{"formula": "Fe2MnPt", "sg": "P-6m2", "xc": "PET-OMat-S (machine-learned potential)", "bulk modulus B [GPa]": 330}
{"formula": "intermetallic Nb3TaTiMo2", "sg": "R3m, #160", "case": "1:1 superlattice", "xc": "DFT (r2SCAN)", "mean density of states in a window of roughly ±0.4 eV centred on EF [states/eV per atom]": 1.032}
{"formula": "LaAlTe2", "sg": "Pm", "xc": "M11-L", "CBM effective mass [mₑ]": 0.55}
{"formula": "titanium iron arsenide (Ti2Fe3As2)", "sg": "R3m, #160", "xc": "vdW-DF2", "direction-averaged hole mass mh (harmonic mean) [mₑ]": 0.677}
{"formula": "intermetallic Mg4CoCu3", "sg": "P4/mmm, #123", "xc": "DFT (r2SCAN)", "mean atomic volume [Å^3/atom]": 15}
{"formula": "ordered Ba0.5Sr0.5C2", "sg": "C2/m, #12", "case": "2:2 superlattice", "xc": "DFT (r2SCAN)", "calculated bandgap energy [eV]": 2.5}
{"formula": "intermetallic TiZnGa", "sg": "P63/mmc, #194", "xc": "DFT (LDA)", "ΔEf [eV per atom]": -0.4}
{"formula": "intermetallic GdZr2Pd2", "sg": "I4/mmm, #139", "xc": "DFT (r2SCAN)", "mean density of states in a window of roughly ±0.4 eV centred on EF [states/eV per atom]": 0.780, "spin polarization near the Fermi level [%]": 5.26, "highest spin moment of any atom [μB]": 6.953}